{"formula": "diamond cubic silicon", "case": "Sn-vacancy complex (V_Si–Sn_Si), charge +1, spin 1/2, about C2h symmetry, nucleus: Si with 4 Si at 2.35 to 2.36 Å, 3.89 Å from the atom with the most spin, mean of 4 alike", "xc": "DD-PBE0 on HSE06 geometries", "remark": "sensitive to the k-mesh; the isotropic part lacks core polarization", "²⁹Si isotropic hyperfine coupling constant [MHz]": -6.95, "anisotropic HF interaction constant b for ²⁹Si (defined by A∥ = a + 2b) [MHz]": -2.89}